[r2SCAN] amorphous-phase InGaZnO4, Zn atom (bonded to 5 O; 3.35 Å from the defect) at interstitial H (charge -1; as a hydroxyl; nearest metals Ga at 2.5 Å, Ga at 2.5 Å, Ga at 2.8 Å, Ga at 2.9 Å and In at 3.0 Å) (remark: such values missed their lab check; a learned potential made the glass; metals trap two of the electrons, and in HSE06 such forms are almost never as stable as charge +1; includes a lasting rearrangement of the glass): C_Q(⁶⁷Zn) = -12.3 MHz, electric field gradient asymmetry parameter = 0.85